crystal, case, functional, remark, result
the reaction Ru(CH3)Cp(CO)2* + O* → Ru(CH3)(CO)2* + cyclo[CH(O)CHCHCHCH]* on Ru(0001), -, RPBE//rev-vdW-DF2, this method puts whole depositions too far uphill, "energy change of the surface reaction, each species adsorbed on its own 0.57 eV"
reaction Mo(acac)* + H* → Mo* + Hacac* on Mo(110), "Hacac: acetylacetone (enol), acac: acetylacetonate", RPBE//rev-vdW-DF2, this method puts whole depositions too far uphill, "energy change of the surface reaction, each species adsorbed on its own 1.20 eV"
"methylated a-SiO₂ slab modeling SiOCH, bearing 2.8 Si-CH₃ groups and 1.4 OH groups per nm²", "reaction [C4H12NSi]* + Ru(tmm)(CO)3 → [C4H12NSi]Ru(tmm)(CO)2* + CO (Ru(tmm)(CO)3 = tricarbonyl(trimethylenemethane)ruthenium) at a full inhibitor layer of bis(dimethylamino)dimethylsilane (bound by SiMe2(NMe2)2 + H* → SiC4H12N* + C2H7N; 0.7 per nm²), 1.45 nm² cell", optB88-vdW//r2SCAN+rVV10, not checked against measurements; one patch of a glass that a learned potential made; the slab may have a lower form, "ΔE_rxn (separated reactants → adsorbed products) 0.41 eV; ΔE, separated reactants → separated products 0.66 eV"